[r2SCAN on HSE06 geometries] alpha-quartz SiO₂, Ga_{Si}-N_{O} complex, charge -1, spin 1/2, about C1 symmetry, nucleus: O with 1 Si at 1.58 Å and 1 Ga at 1.81 Å, 2.98 Å from the atom with the most spin: ¹⁷O quadrupole coupling constant = -4.17 MHz, net spin within the atom's Voronoi cell = 0.007 electrons